When Co₄AlLiSe₈ (F4̄3m) is calculated with RPBE+U, the mean atomic volume is 19.7 Å3/atom.